monoclinic AlGa2InO6 in C2/m was studied in GGA-PBEsol, where its E_form equals -2.11 eV/atom.

trigonal TiCu2Te4 in P-3m1 was studied in r²SCAN+D4, where its E_form equals -0.39 eV/atom.